Simulation summary

hydroxylated rutile SnO2(110), with 4.7 terminal OH and 4.7 bridging OH per nm², reaction O-GaCl2* + H2O → O-GaCl(OH)* + HCl (co-reactant's ligand exchange; following O-H* + GaCl3 → O-GaCl2* + HCl; the grafted Ga is bonded to one O and one OH of the surface), 1.29 nm² cell
functional: r2SCAN+rVV10
remark: not checked against measurements; sensitive to the slab's thickness
adsorption energy before reaction (negative if bound): -0.80 eV
E_rxn (separated products vs. separated reactants): 0.39 eV
reaction energy ΔE, separated reactants → separated products, at the most favorable site found: 0.27 eV
reaction energy to the adsorbed product state, referenced to the separated reactants, before desorption: 0.10 eV
energy required to desorb the gaseous product: 0.29 eV

transfer of one hydrogen atom from HCOOH* to the surface, leaving HCOO*, on Ru(10-15) initially covered with 1.8 Cp rings/nm², slab cell with a surface area of 1.69 nm²
functional: RPBE//rev-vdW-DF2
remark: not checked against measurements
reaction energy at infinite separation of the adsorbed species: -1.42 eV

h-boron nitride [P63/mmc], pair made of a B-on-N antisite and a B-on-N antisite (B(N)–B(N)), at the measured lattice, charge 0, atom: N with 3 B at 1.39 to 1.42 Å, 2.5 Å from the defect
functional: r2SCAN ΔSCF
remark: such values missed their lab check
N 1s binding energy shift with respect to the pristine bulk: -0.78 eV
initial-state contribution to the N 1s core-level shift relative to the perfect crystal: -0.76 eV
final-state relaxation contribution to the N 1s BE shift from the perfect-lattice value: -0.02 eV

β-gallium oxide [C2/m], pair made of an O-site vacancy and a substitutional C impurity at the O site (V(O)–C(O)), first O site 3-coordinate by Ga, mean 1.91 Å, second O site 4-coordinate by Ga, mean 2.01 Å, spin-only moments 0 μB (charge 0) and 1 μB (charge -1)
functional: DD-r2SCAN
remark: one charge is never the lowest (negative U); such values missed their lab check
Franck–Condon energy EFC in final charge state 0, from the ground-state geometry of initial charge state -1: 1.81 eV

protolytic ligand substitution of WBr5(g) with (CH3)2NNH2(g) that produces W(CH3N(CH3)NH)Br4(g) and releases HBr(g)
functional: ωB97X-D3(BJ)
R_W–Br (reacting bond in reactant 1): 2.39 Å
Mayer bond order of the first reactant's reacting tungsten–bromine bond: 1.20
Hirshfeld partial charge on the W atom of the first reactant: 0.39 e
second reactant's reacting H–N bond length: 1.01 Å
Mayer bond order (MBO) of the reactive H–N bond in the second reactant: 0.99

hydroxylated α-Al2O3(1-102), with 4.1 terminal OH and 4.1 bridging OH per nm², etch step *Al + *OH + HF(g) + HF(g) → *Al-F + HF(g) + H2O(g) (HF turning OH into H2O, with a second HF as the proton's relay), 1.22 nm² cell
functional: transition-state theory on rev-vdW-DF2//r2SCAN+rVV10
remark: not checked against measurements; a higher saddle may lie on the way; a lower path may exist; the products lie above the transition state; the saddle covers only a later part of the step
log₁₀ k at 25 °C (barrier crossing from the start of the path, k in s⁻¹): 3.8
log₁₀ k at 250 °C (barrier crossing from the start of the path, k in s⁻¹): 7.9
log₁₀ k at 600 °C (barrier crossing from the start of the path, k in s⁻¹): 10.1

diamond(111), with one H on each top C atom, etch step (*C)3CH + H(g) → (*C)2CH2 + *C• (H• breaking the C-C back bond), 0.88 nm² cell
functional: r2SCAN+rVV10
remark: charges from the smooth valence density
q_Bader(reacting H) at the TS: -0.05 e

Pd_4 on low-temperature (α) cristobalite SiO2(101), 4.9 F·nm⁻², best structure from the search, no reaction with the substrate
functional: HSE06+D3(BJ)//r2SCAN+rVV10
remark: the same calculation in r2SCAN+rVV10 missed its lab check; an atom lies within the surface
energy gain per atom on clustering of isolated adatoms (positive if clustering is favorable): 1.12 eV

the gas-phase dissociation SeH(NHtBu) → Se(NHtBu) + H
functional: CCSD(T)//ωB97X-D3(BJ)
remark: not checked against measurements
0 K bond dissociation energy: 2.76 eV

fluorinated m-HfO2(-111) with 18.3 F/nm², reaction Hf(CO)* + CO(g) → Hf(CO)2* at a top Hf atom (originally bonded to 6 F; already out on the surface, 6.3 Å from its lattice site), with surface reconstruction, 1.31 nm² surface cell
functional: rev-vdW-DF2//r2SCAN+rVV10
remark: not checked against measurements; a state may be metastable; the surface has many rebuilt forms, and lower ones may exist; the surface is metastable, as it has a lower form
reaction energy for uptake of the ligand: -0.30 eV

TiO2:Pb,F (rutile, 1 Pb_Ti + 2 F_O in 16 f.u.), lowest in energy of the arrangements tried, relaxed to σij = 0, C2 space group, indexed on the ideal rutile cell with a ≤ b
functional: PBEsol
remark: the same calculation in r2SCAN+rVV10 missed its lab check; the rutile cell can't hold a distortion that may lower it; the cell is polar, so this may be a frozen ferroelectric's response; the gap is narrow, which makes responses unsure; undoped rutile TiO2 comes out much too soft
fractional soft-mode contribution to ε_ion along a: 0.34
soft-mode fraction of the ionic dielectric constant along b: 0.34
soft-mode fraction of the ionic dielectric constant along c: 0.19

reaction of H3PO4 with MoO2(OH)–OMoO2OH (model compound for MoO3) that cleaves the Mo–O linkage in aqueous solution, microsolvated by 2 extra waters, 1 mol/L etchant, metal binds the entering ligand first
functional: ωB97M-V/C-PCM//B3LYP-D4
remark: this method missed its lab check; the change with temperature is unreliable; a lower path may exist; the metal has fewer neighbors than in many solids, so may react far more easily than its film; the metal may hold too few waters; ωB97M-V's barriers on metals are below measured ones; forms with a further bridge, which can be much lower, were left out
per-bond log10 TST rate (rate in s⁻¹) for 1 M etchant at T = 80 °C: 4.7
per-bond log10 TST rate (rate in s⁻¹) for 1 M etchant at T = 160 °C: 6.4

gaseous GeH3F, name: fluorogermane
functional: binary-encounter-Bethe (BEB) theory on G0W0 levels//ωB97X-D3(BJ)
remark: not checked against measurements
electron energy at the ionization cross section maximum: 82 eV

the aqueous oxidation of the Si-H bond of SiH3-H by H2O2 with NH3, 3 further explicit waters, etchant at 1 mol/L, its parts already together, multistep oxidation
functional: PBE0-D3(BJ)/SMD//B3LYP-D4
remark: this method missed its lab check
ΔGRC relative to isolated reactants (T = 25 °C): 24.1 kJ mol⁻¹
Gibbs free energy of the first transition state (Si-O bond formation) relative to the separated reactants at 25 °C: 58.2 kJ mol⁻¹
Gibbs free energy change for forming the intermediate adduct from the separated reactants at 25 °C: 54.2 kJ mol⁻¹
ΔG‡ of TS2 for H transfer with O–H formation, Si–H cleavage and O–O cleavage at 25 °C, measured from the separated reactants: 96.1 kJ mol⁻¹
G(product complex) − G(separated reactants) at 25 °C: -394.7 kJ mol⁻¹

rutile germanium dioxide, substitutional Co impurity at the Ge site (Co(Ge)), charge 0, spin 1/2, about D2h symmetry, nucleus: O with 3 Ge at 1.88 to 1.91 Å, 3.92 Å from the atom with the most spin, mean of 8 alike
functional: HSE06
¹⁷O isotropic hyperfine coupling constant: -0.42 MHz
axial component of the ¹⁷O hyperfine tensor, (A∥ − A_iso)/2: -0.41 MHz
nuclear quadrupole coupling constant of ¹⁷O: 8.03 MHz
EFG asymmetry parameter η: 0.09
Voronoi spin population of the atom: 0.001 electrons
l = 1 component of the spin population in the atom's PAW sphere: 0.001 electrons

amorphous In2O3, In atom (neighbours O at 2.09, 2.13, 2.15, 2.28, 2.31 and 2.35 Å; nearest metal In at 3.16 Å; 2.55 Å from the defect) at interstitial H (charge +1; as a hydroxyl; nearest metals In at 2.6 Å, In at 2.6 Å, In at 2.6 Å, In at 2.7 Å and In at 2.8 Å)
functional: r2SCAN ΔSCF
remark: not checked against measurements; a learned potential made the glass; without the cell's charged background, about 0.2 eV higher per unit of positive charge
In 3d binding energy relative to the average for indium in the defect-free film: 0.60 eV